DFT results

crystal	space group	theory	G [GPa]	E-modulus [GPa]	negative ratio of transverse to axial strain	mass density [g/cm3]	hydrostatic bulk modulus [GPa]	universal anisotropy index (5G_V/G_R + K_V/K_R − 6)
Zr2IrCu	Pmc21, #26	DFT-r2SCAN	45.6	125	0.37	10	152	1.1
HfNbZn	Amm2, #38	DFT-r2SCAN	27.4	77.0	0.40	10.4	130	32